According to HISS, P replacing C adjacent to P replacing Si in 4H-SiC [P6$_3$mc] (at the h site of C and the k site of Si, spin moment 0 μB in charge state +2 and 1 μB in charge state +1) (remark: one charge is never the lowest (negative U); the pair isn't bound at some charges; from an extrapolated curve; such barriers missed their lab check, and real ones can be far lower) has a classical electron-capture energy barrier from the crossing of the configuration-coordinate curves, initial charge +2 of 0.05 eV, a Marcus barrier height for electron trapping at the defect with charge +2 of 0.00 eV and an activation barrier for capture of a hole at charge +1, Marcus model of 1.76 eV.
At the GGA-PBEsol level, the band of the Si-H stretch of SiH bonded to three Si (2 modes per cell) at the reacting site before the step Br* + H* → HBr(g) (at two bonded surface atoms (Ge-Br and Ge-H)) on otherwise H-covered Si(110) (1.3 nm² cell) shows a mean internuclear distance r of the bonds taking part in the stretch of 1.505 Å.
At the PBEsol on HSE06 geometries level, Y replacing Al adjacent to a vacancy on the N sublattice in AlN (charge -1, spin 1, about Cs symmetry, nucleus: N with 4 Al at 1.87 to 1.94 Å, 3.56 Å from the atom with the most spin, mean of 2 alike) (remark: the ground state is unsure) shows a ¹⁴N isotropic hyperfine coupling constant of 13.0 MHz, a ¹⁴N anisotropic hyperfine constant b (A∥ = a + 2b) of 1.22 MHz, a ¹⁴N quadrupole coupling constant e²qQ/h of -0.21 MHz and a Voronoi atomic spin population ρ of 0.063 electrons.
According to transition-state theory with Eckart tunneling on PW6B95-D3(BJ)//ωB97X-D3(BJ), the gas-phase protolysis SiH2I2 + CH3SH → SiH2ISCH3 + HI (remark: the same calculation in ωB97M-V missed its lab check on rates; part of the path wasn't followed, so the barrier may be higher) has a log10 of the bimolecular rate constant in cm³/(molecule·s) at 100 °C (high-pressure limit) of -23.6, a log10 of the bimolecular rate constant in cm³/(molecule·s) at 200 °C (high-pressure limit) of -21.7, a log10 of the bimolecular rate constant in cm³/(molecule·s) at 300 °C (high-pressure limit) of -20.4 and a log10 of the bimolecular rate constant in cm³/(molecule·s) at 400 °C (high-pressure limit) of -19.4.
At the LAK + Landauer transport level, Ni substituting for Si at the (113) twin boundary in C54 TiSi$_2$ (coverage of 2.79 solute atoms per nm², with c the longest axis and a the shortest) (remark: the same calculation in r2SCAN missed its lab check on pure metals' clean boundaries; the solute changed the boundary's structure; may not be converged) shows a RA_doped − RA_clean of -0.050 fΩ m², a resistance–area product (RA) of 1.61 fΩ m², a mean electron reflection probability of 49.3 % and an areal Landauer conductance of 0.3059 ×10¹⁵ S/m².
At the DD-PBE0 on HSE06 geometries level, Be on C's site next to interstitial C in C [Fd-3m] (charge -1, spin 1/2, about C1 symmetry, nucleus: C with 3 C at 1.25 to 1.45 Å and 1 Be at 1.82 Å, part of the defect, 1.25 Å from the atom with the most spin) (remark: this charge is never the stable one) shows a carbon-13 contact hyperfine coupling of -25.3 MHz, a dipolar part of the ¹³C hyperfine interaction, (A∥ − A$_{iso}$)/2 of -6.55 MHz and a Voronoi atomic spin population ρ of -0.026 electrons.
According to ωB97M-V/SMD//B3LYP-D4 with 12 explicit outer waters and a learned potential's vibrations, the aqueous conversion of [Zn(CH2N5)(OH)(H2O)3] (trigonal bipyramidal, singlet, ligand bound by 1 ring N) to [Zn(CH2N5)(OH)(H2O)2] (tetrahedral, singlet, ligand bound by 1 ring N) (balanced by liquid water; ligand, in any protonation state: 5-aminotetrazolate) (remark: not checked against measurements; unsure by about 10 kJ/mol) has a standard Gibbs energy change at 25 °C of 8.0 kJ/mol.
According to HSE06 ΔSCF on r2SCAN geometries, an O atom (of a hydroxyl; neighbours Ga at 1.88 Å (which has 4 O), Ga at 1.95 Å (5 O); H at 1.011 Å; 1.01 Å from the defect) at interstitial H (charge +1; as a hydroxyl; nearest metals Ga at 2.3 Å, Ga at 2.5 Å, Ga at 2.5 Å, Ga at 2.9 Å and Zn at 3.0 Å) in amorphous 2:3:1 indium-gallium-zinc oxide (remark: a learned potential made the glass; includes a lasting rearrangement of the glass; without the cell's charged background, about 0.2 eV higher per unit of positive charge) has an O 1s core-level shift (CLS) from the mean O binding energy in the pristine film of 1.14 eV.
At the r2SCAN+rVV10//rev-vdW-DF2 level, Al(N(CH$_3$)$_2$)F$_2$(ads) on RuAl(110) terminated by a mixed Al/Ru layer (remark: the same calculation in rev-vdW-DF2 missed its lab check on binding energies; the slab's lower magnetic state isn't used) shows a harmonic ΔG$_{ads}$ at 200 °C, 10 Pa of -1.19 eV, a harmonic ΔG$_{ads}$ at 300 °C, 10 Pa of -0.91 eV and a harmonic ΔG$_{ads}$ at 400 °C, 10 Pa of -0.63 eV.
According to r2SCAN-D4//ωB97X-D3(BJ), the gas-phase oxidative addition of HCl to Pt(CH$_2$CHCH$_2$)$_2$ to form PtH(CH$_2$CHCH$_2$)$_2$Cl (remark: the same calculation in ωB97M-V missed its lab check on activation energies) has a ΔH‡(298 K) relative to separated reactants on the singlet surface of 63.8 kJ/mol.
At the rev-vdW-DF2 level, the reaction N2H4* → 2 NH2* on Ru(0001) precovered with 1.3 dmbd per nm² (1.59 nm² cell, dmbd: 2,3-dimethylbutadiene) (remark: this method missed its lab check on clean surfaces' barriers; the clean surface's cell may differ in width) shows a change in apparent activation energy relative to the clean surface, both measured from the gas phase of 0.33 eV.
According to transition-state theory with Eckart tunneling on PW6B95-D3(BJ)//ωB97X-D3(BJ), the gas-phase ligand exchange Ni(Me-amd)2 + AlH3 → NiH(Me-amd) + AlH2(Me-amd) (Me-amd: N,N'-dimethylacetamidinate) (remark: not checked against measurements; in ωB97M-V at 300 °C it's limited by collisions, so only an upper bound; needs a change of spin, so may be far slower; overstated, as the saddle lies below the reactants; the pair may be trapped as a complex) has a base-10 logarithm of the bimolecular rate constant in cm³ molecule⁻¹ s⁻¹ for the triplet path at 100 °C in the high-pressure limit of -9.4, a base-10 logarithm of the bimolecular rate constant in cm³ molecule⁻¹ s⁻¹ for the triplet path at 200 °C in the high-pressure limit of -9.3, a base-10 logarithm of the bimolecular rate constant in cm³ molecule⁻¹ s⁻¹ for the triplet path at 300 °C in the high-pressure limit of -9.3 and a base-10 logarithm of the bimolecular rate constant in cm³ molecule⁻¹ s⁻¹ for the triplet path at 400 °C in the high-pressure limit of -9.2.
According to transition-state theory with Eckart tunneling on PW6B95-D3(BJ)//ωB97X-D3(BJ), the gas-phase reaction Hf(CH3O)(MeCp)2(CH3) + Si(NH2)4 → Hf(CH3O)(MeCp)(CH3)(NH2) + Si(NH2)3(cyclo[C(CH3)CHCHCHCH]) (second reactant: a molecular model of an amino group; surface modeled: silicon nitride) (remark: not checked against measurements; another of the model's groups binds in the highest saddle, which may lie too low) has a log10 of the bimolecular rate constant in cm³/(molecule·s) at 100 °C (high-pressure limit) of -33.6, a log10 of the bimolecular rate constant in cm³/(molecule·s) at 200 °C (high-pressure limit) of -30.2, a log10 of the bimolecular rate constant in cm³/(molecule·s) at 300 °C (high-pressure limit) of -27.9 and a log10 of the bimolecular rate constant in cm³/(molecule·s) at 400 °C (high-pressure limit) of -26.3.
At the r2SCAN+rVV10 level, initially bare (110)-oriented rutile SnO$_2$ after replacement of 7.0 × 10¹⁴ O atoms/cm² with 2 Br per atom removed (1.29 nm² supercell) (remark: a rebuilt layer, which a real surface needn't reach; sensitive to the slab's thickness) shows a modification-induced vacuum level shift, measured against the potential deep inside the slab of -0.06 eV.
According to r2SCAN+rVV10, the etch step (*Br)(*OH)GaBr2 → the surface without it + GaBr3(g) (GaBr3 leaving; once the site has reacted with 3 HBr) on amorphous-phase InGaZnO$_4$ with a clean, unfunctionalized surface (Ga site with initial bond lengths Ga-O 1.93 Å and Ga-Br 2.28, 2.28, 2.39 Å, breaking the 1.93 Å bond, 1.16 nm² cell) (remark: it's only for a move to another site; one patch of a glass that a learned potential made; the saddle may be that of another motion) has a gallium–oxygen separation in the transition state for the bond that breaks of 3.74 Å and a bromine–zinc separation in the transition state for the bond that breaks of 4.71 Å.
According to ωB97X-D3(BJ), the gas-phase protolysis TaCp(CO)4 + HBr → TaBr(CO)$_4$ + CpH has a reaction entropy change ΔS at 298 K and a pressure of 1 bar of 22.9 J/(mol K) and a ΔZPE_rxn of 8.0 kJ/mol.
At the r²SCAN level, Mg-doped 4H-SiC (P6₃mc, 1.3×10²¹ cm⁻³, 2.78% of C sites substituted) (periodic array of neutral dopants, site beside 4 Si (quasi-cubic), at the undoped r2SCAN lattice, lowest competing form, moved to the site beside 4 Si (hexagonal), site symmetry 1) (remark: not checked against measurements) shows an energy relative to the favored configuration with site symmetry 1 of 0.03 eV, a mean radius R$_1$ of the first coordination shell of Mg of 2.369 Å, a minimum nearest-neighbour distance of Mg of 2.233 Å, a longest Mg nearest-neighbor bond length of 2.440 Å, a displacement Δr of Mg relative to the host lattice site of 0.72 Å and a M$_{tot}$ per dopant of 1.94 Bohr magnetons.
At the PBEsol ΔSCF on r2SCAN+rVV10 geometries level, a surface Ga atom (bonded to 4 O, and to F of the adsorbate; 1.8 Å below the adsorbate-free surface's top heavy atom) beside intact adsorbed MoF6 on hydroxylated β-Ga$_2$O$_3$(010) at a terminal OH coverage of 5.8 nm⁻² and a bridging OH coverage of 5.8 nm⁻² (surface concentration Γ = 0.73 nm⁻²) (remark: its lab check passed, but had no case like this; at best metastable, as a reacted form is lower; a bond of the surface opens) shows a XPS chemical shift of Ga 2p3/2 from the substrate component of 0.43 eV.
According to rev-vdW-DF2, the reaction cyclo[C(CH3)CH(O)CHCHCH]* + O* → cyclo[C(CH3)CH(O)CHCCH]* + OH* on Ir(100) (remark: the barrier may be too low, as DFT didn't follow the whole path) has a C-H bond length in the transition state (breaking bond) of 1.61 Å, a H···O distance in the TS geometry (bond making) of 1.07 Å, an absolute value of the transition-state imaginary frequency, frozen slab of 202 cm⁻¹, a net QTAIM charge on the adsorbate in the transition state of -1.12 e and a ZPE correction to E$_a$,fwd of -0.12 eV.
According to HISS + one-dimensional multiphonon theory with HSE06 coupling, Cr on La's site in hexagonal La2O3 [P-3m1] (net spin 3 μB at charge 0 and 4 μB at charge -1) (remark: one vibration describes it poorly; the host also self-traps holes; from an extrapolated curve; other routes probably dominate; such values missed their lab check badly, and real capture can be far faster) has a direct nonradiative multiphonon hole capture cross section at T = 300 K, initial charge state -1 of 7.7e-23 cm².
According to vdW-DF2, BCl3 adsorbed on Cu(100), with half a layer of Cl in fourfold hollows (c(2×2)) (coverage 0.99 per nm², intact) (remark: not checked against measurements) has an adsorption energy, negative when adsorption is favourable of -0.32 eV.
At the r2SCAN with HSE06 band edges level, P replacing Al in luzonite Ga$_{0.75}$Al$_{0.25}$As [P$\bar{4}$3m] (atomically ordered alloy) (remark: a charge may not be stable) shows a q$_{min}$ (lowest stable charge state) of -1 e.
According to ωB97M-V/SMD//B3LYP-D4, the aqueous cleavage of the Ge-O bond of Ge(OGeH3)2(OH)-OGeH3 (a cluster model of GeO2) by HF with H3O⁺ (3 further explicit waters, etchant at 1 mol/L, its parts already together, associative path) (remark: this method missed its lab check) has a gas-phase electronic contribution to the activation free energy at 25 °C of -148.4 kJ/mol, a solvation contribution to the Gibbs free energy of activation (implicit solvent, 25 °C) of 109.9 kJ/mol, a ZPE contribution to ΔG‡ at 25 °C of 10.5 kJ/mol, a thermal enthalpy contribution to the Gibbs free energy of activation at 25 °C of -0.8 kJ/mol and an entropic contribution (−TΔS‡) to the Gibbs free energy of activation at 25 °C of 58.7 kJ/mol.
At the r²SCAN level, (111) cleavage through a layer of substitutional N on Si sites in CoSi$_2$ [Fm$\bar{3}$m] (CaF2-type structure, N areal density 2.05 nm⁻² or 1 per 4 in-plane primitive cells, neutral supercell, cut between layers spaced 1.53 Å, Si outermost on both faces, N residing on the relaxed cleaved surface) (remark: r2SCAN probably overstates the clean faces' magnetism) shows a WF (of the face with N) of 5.0 eV.